| Crystal | System | Method | Remark | Result |
|---|---|---|---|---|
| amorphous SiOCN with 11% H (modelled as Si40O40N18C10H14) | reaction Si-C + HF → Si-F + H-C of one molecule with one Si-C bond, at one 1.88 Å bond picked as typical, with the attacked Si bonded to 2 O, 1 N and 1 C, and the leaving C to 2 H and 2 Si at angles of 106°, 106° and 129° to the bond | rev-vdW-DF2 on r2SCAN+rVV10 geometries | not checked against measurements; the glass is a bond-switching model | energy of the unreacted molecule adjacent to the bond vs. the isolated molecule and guest-free glass -0.31 eV |
| non-crystalline SiCN hydrogenated to 39 at.% H (cell formula Si36N22C28H54) | reaction Si-N + HCl → Si-Cl + H-N of one molecule with one Si-N bond, typical-bond average, N = 3 | r2SCAN on r2SCAN+rVV10 geometries | barely checked against measurements; the glass is a bond-switching model; probably about 0.2 eV too low, to judge by coupled cluster on molecules; many such bonds gave no path; at some sites a higher saddle may lie on the way; at some sites the molecule is no longer intact at the start | transition-state energy above the molecule's lowest state beside the bond 1.07 eV |